Simulation summary

formula  case  method  remark  shortest projectile–atom distance in the 421.3 fs snapshot [angstrom]
dimerized Si(100) (2×1) with a single F chemisorbed on every dimer atom  one impact of a neutral 50 eV Ar atom, θ = 55°, impact parameters 1.84 Å to F at 1.5 Å above the top and 1.23 Å to F at 1.5 Å above the top, T = 0 K, depth z positive into the slab from the highest host atom, z < 0 above it  r2SCAN molecular dynamics  one trajectory, not a mean  3.63